- zinc-blende SiGe in F-43m, C on Si's site next to a vacancy of Si, an ordered alloy, charge -1, Cs symmetry, atom: the defect's C, with 4 Ge as neighbours: r²SCAN (remark: the ground state's spin is unsure; a nearby empty level may soften the modes too much; the cell may be too small) highest single-atom vibrational wavenumber with all other atoms frozen 507 cm-1, Einstein-oscillator wavenumber ν̃_E for one atom vibrating along its second-stiffest axis in an otherwise rigid lattice 504 cm-1, Einstein wavenumber along the softest principal axis (all other atoms fixed) 485 cm-1